Simulation summary

ScRuPtZn (space group Pmmm) by r²SCAN -> absorption cross section per unit volume of a small sphere in water from 400 to 700 nm 12 μm²/μm³, absorption cross section per unit volume of a small sphere in water from 700 to 1350 nm 5.7 μm²/μm³
Au4Zn3Ga (space group I4/mmm) by r²SCAN -> absorption cross section per unit volume of a small sphere in water from 400 to 700 nm 12 μm²/μm³, absorption cross section per unit volume of a small sphere in water from 700 to 1350 nm 2.4 μm²/μm³
Ba5Rh3 (space group P6_3/mcm) by r²SCAN -> absorption cross section per unit volume of a small sphere in water from 400 to 700 nm 20 μm²/μm³, absorption cross section per unit volume of a small sphere in water from 700 to 1350 nm 4.6 μm²/μm³
SrMg2Ag3 (space group P6/mmm) by r²SCAN -> absorption cross section per unit volume of a small sphere in water from 400 to 700 nm 39 μm²/μm³, absorption cross section per unit volume of a small sphere in water from 700 to 1350 nm 1.8 μm²/μm³
KLi4Cu3F12 (space group Im-3) by r²SCAN -> absorption cross section per unit volume of a small sphere in water from 400 to 700 nm 2.3 μm²/μm³, absorption cross section per unit volume of a small sphere in water from 700 to 1350 nm 0.51 μm²/μm³
Y4RuIr (space group P2_1/c) by r²SCAN -> absorption cross section per unit volume of a small sphere in water from 400 to 700 nm 16 μm²/μm³, absorption cross section per unit volume of a small sphere in water from 700 to 1350 nm 5.2 μm²/μm³
MgAg6 (space group R-3m) by r²SCAN -> absorption cross section per unit volume of a small sphere in water from 400 to 700 nm 51 μm²/μm³, absorption cross section per unit volume of a small sphere in water from 700 to 1350 nm 0.45 μm²/μm³
ordered ScMg0.5Zn1.5 (space group P-3m1) by r²SCAN -> absorption cross section per unit volume of a small sphere in water from 400 to 700 nm 17 μm²/μm³, absorption cross section per unit volume of a small sphere in water from 700 to 1350 nm 7.1 μm²/μm³
beta-HgS (space group F-43m) by r2SCAN+rVV10 -> absorption cross section per unit volume of a small sphere in water from 400 to 700 nm 8.7 μm²/μm³, absorption cross section per unit volume of a small sphere in water from 700 to 1350 nm 3.2 μm²/μm³
MgGaAl3 (space group P2_1/m) by r²SCAN -> absorption cross section per unit volume of a small sphere in water from 400 to 700 nm 4.7 μm²/μm³, absorption cross section per unit volume of a small sphere in water from 700 to 1350 nm 1.6 μm²/μm³
CaMg2Zn2Sn2 (space group R-3m) by r²SCAN -> absorption cross section per unit volume of a small sphere in water from 400 to 700 nm 7.7 μm²/μm³, absorption cross section per unit volume of a small sphere in water from 700 to 1350 nm 2.7 μm²/μm³
Au4In2AlSn3 (space group P3m1) by r²SCAN -> absorption cross section per unit volume of a small sphere in water from 400 to 700 nm 10 μm²/μm³, absorption cross section per unit volume of a small sphere in water from 700 to 1350 nm 2.8 μm²/μm³
theta-CuGa2 (space group P4/mmm) by r²SCAN -> absorption cross section per unit volume of a small sphere in water from 400 to 700 nm 8.5 μm²/μm³, absorption cross section per unit volume of a small sphere in water from 700 to 1350 nm 3.8 μm²/μm³
AgZr2S4 (space group Fd-3m) by r²SCAN -> absorption cross section per unit volume of a small sphere in water from 400 to 700 nm 8.3 μm²/μm³, absorption cross section per unit volume of a small sphere in water from 700 to 1350 nm 7.0 μm²/μm³
Pd5Sn (space group Cmme) by r²SCAN -> absorption cross section per unit volume of a small sphere in water from 400 to 700 nm 19 μm²/μm³, absorption cross section per unit volume of a small sphere in water from 700 to 1350 nm 4.0 μm²/μm³
MgZrIn (space group Amm2) by r²SCAN -> absorption cross section per unit volume of a small sphere in water from 400 to 700 nm 14 μm²/μm³, absorption cross section per unit volume of a small sphere in water from 700 to 1350 nm 6.4 μm²/μm³
Ca3Pt4Si2 (space group C2/m) by r²SCAN -> absorption cross section per unit volume of a small sphere in water from 400 to 700 nm 22 μm²/μm³, absorption cross section per unit volume of a small sphere in water from 700 to 1350 nm 5.1 μm²/μm³
La3Pd3Te4 (space group I-43d) by r2SCAN+rVV10 -> absorption cross section per unit volume of a small sphere in water from 400 to 700 nm 8.7 μm²/μm³, absorption cross section per unit volume of a small sphere in water from 700 to 1350 nm 2.9 μm²/μm³
Mn2Ni9Ga (space group P4/mmm) by r²SCAN -> absorption cross section per unit volume of a small sphere in water from 400 to 700 nm 13 μm²/μm³, absorption cross section per unit volume of a small sphere in water from 700 to 1350 nm 4.7 μm²/μm³
BaRh2GaP (space group I4mm) by r²SCAN -> absorption cross section per unit volume of a small sphere in water from 400 to 700 nm 18 μm²/μm³, absorption cross section per unit volume of a small sphere in water from 700 to 1350 nm 6.0 μm²/μm³
CoRu3 (space group P-6m2) by r²SCAN -> absorption cross section per unit volume of a small sphere in water from 400 to 700 nm 6.0 μm²/μm³, absorption cross section per unit volume of a small sphere in water from 700 to 1350 nm 2.4 μm²/μm³
YPt5Si2 (space group Immm) by r²SCAN -> absorption cross section per unit volume of a small sphere in water from 400 to 700 nm 16 μm²/μm³, absorption cross section per unit volume of a small sphere in water from 700 to 1350 nm 4.9 μm²/μm³
LaCu2Zn4 (space group I4/mmm) by r²SCAN -> absorption cross section per unit volume of a small sphere in water from 400 to 700 nm 13 μm²/μm³, absorption cross section per unit volume of a small sphere in water from 700 to 1350 nm 4.3 μm²/μm³
Ca2Co3Ir2B4 (space group Fmmm) by r²SCAN -> absorption cross section per unit volume of a small sphere in water from 400 to 700 nm 18 μm²/μm³, absorption cross section per unit volume of a small sphere in water from 700 to 1350 nm 4.7 μm²/μm³
Y2PSe (space group I41/amd) by r²SCAN -> absorption cross section per unit volume of a small sphere in water from 400 to 700 nm 8.7 μm²/μm³, absorption cross section per unit volume of a small sphere in water from 700 to 1350 nm 28 μm²/μm³
Ca4HgSn2 (space group R-3m) by r²SCAN -> absorption cross section per unit volume of a small sphere in water from 400 to 700 nm 17 μm²/μm³, absorption cross section per unit volume of a small sphere in water from 700 to 1350 nm 3.0 μm²/μm³
TiPt8Zn2 (space group C2/m) by r²SCAN -> absorption cross section per unit volume of a small sphere in water from 400 to 700 nm 10 μm²/μm³, absorption cross section per unit volume of a small sphere in water from 700 to 1350 nm 3.4 μm²/μm³
SrZn2Bi2 (space group Fmmm) by r2SCAN+rVV10 -> absorption cross section per unit volume of a small sphere in water from 400 to 700 nm 14 μm²/μm³, absorption cross section per unit volume of a small sphere in water from 700 to 1350 nm 4.4 μm²/μm³
CmNi2Pt3 (space group P6/mmm) by r²SCAN -> absorption cross section per unit volume of a small sphere in water from 400 to 700 nm 15 μm²/μm³, absorption cross section per unit volume of a small sphere in water from 700 to 1350 nm 3.6 μm²/μm³
ZnSi2P3 (space group Imm2) by r²SCAN -> absorption cross section per unit volume of a small sphere in water from 400 to 700 nm 9.3 μm²/μm³, absorption cross section per unit volume of a small sphere in water from 700 to 1350 nm 4.3 μm²/μm³
Zn2Ga4Al (space group R-3m) by r²SCAN -> absorption cross section per unit volume of a small sphere in water from 400 to 700 nm 2.5 μm²/μm³, absorption cross section per unit volume of a small sphere in water from 700 to 1350 nm 0.63 μm²/μm³
AuInGa2 (space group R3m) by r²SCAN -> absorption cross section per unit volume of a small sphere in water from 400 to 700 nm 9.1 μm²/μm³, absorption cross section per unit volume of a small sphere in water from 700 to 1350 nm 2.0 μm²/μm³